Computed values

According to DFT-PBEsol, a neutral Li monovacancy in monoclinic RbLiCdS2 (space group C2/m) (30-atom cell, from the pure elements) has an E_form of 3.30 eV.
At the DFT-r2SCAN level, a neutral H interstitial defect in monoclinic CsLiCdO2 (space group C2/m) (30-atom cell, from the pure elements) shows an E_form of 0.98 eV.
At the DFT-r2SCAN level, a neutral Pb-on-Sn antisite in monoclinic PbSnSeTe (space group P2/m) (32-atom cell, from the pure elements) shows an E_form of -0.67 eV.
According to DFT (LDA), a neutral N monovacancy (site 5 of 6) in monoclinic Ga2B5N6As (space group Cm) (42-atom cell, from the pure elements) (remark: doubtful: it includes the strain energy of another functional's geometry) has an E_form of 3.44 eV.
According to MACE-MPA-0 (machine-learned potential), a neutral Sb monovacancy (4-fold site) in tetragonal CePdSb2 (space group P4/nmm) (32-atom cell, from the pure elements) has an E_form of 2.18 eV.
At the r2SCAN+D4 level, a neutral Cu-on-Ag antisite in AgCuZn2 (space group I-4m2) (36-atom cell, from the pure elements) shows an E_form of -0.18 eV.
At the DFT-HSE06 level, a neutral Ga monovacancy in trigonal GaAl3P3Sb (space group P3m1) (32-atom cell, from the pure elements) (remark: doubtful: it includes the strain energy of another functional's geometry) shows an E_form of 4.22 eV.
At the PET-OMat-S (machine-learned potential) level, a neutral Zr-on-Co antisite in tetragonal Zr3Co2Au (space group P4/mmm) (24-atom cell, from the pure elements) shows an E_form of 1.69 eV.
According to PBEsol+D3, a neutral K monovacancy in tetragonal KBe4As3 (space group P4/mmm) (32-atom cell, from the pure elements) (remark: doubtful: it includes the strain energy of another functional's geometry) has an E_form of 2.33 eV.
According to vdW-DF2, a neutral In monovacancy (site 2 of 4) in monoclinic In2AlAsSb2 (space group Pm) (24-atom cell, from the pure elements) (remark: doubtful: it includes the strain energy of another functional's geometry) has an E_form of 0.79 eV.
According to DFT-PBEsol, a neutral H monovacancy in orthorhombic KH2N (space group P2_12_12) (32-atom cell, from the pure elements) has an E_form of 2.58 eV.
According to optB88-vdW, a neutral La monovacancy in tetragonal La2Ir3NiP4 (space group P-4m2) (40-atom cell, from the pure elements) (remark: doubtful: it includes the strain energy of another functional's geometry) has an E_form of 4.78 eV.
According to DFT-HSE06, a neutral V vacancy (site 2 of 2) in V4Mo3 (space group R-3m) (28-atom cell, V-rich) (remark: doubtful: it includes the strain energy of another functional's geometry) has an E_form of 3.97 eV.
At the PET-OMAD-S (machine-learned potential) level, a neutral Ca monovacancy in trigonal CaCuSn (space group P31m) (27-atom cell, from the pure elements) shows an E_form of 2.37 eV.
At the PET-MAD-S 1.6 (machine-learned potential) level, a neutral native Sn interstitial in tetragonal Mg9InSn2 (space group P4/mmm) (24-atom cell, from the pure elements) shows an E_form of 2.10 eV.
According to DFT-r2SCAN, a neutral La vacancy (site 1 of 3) in La5YIn6 (space group C2/m) (24-atom cell, from the pure elements) has an E_form of 1.98 eV.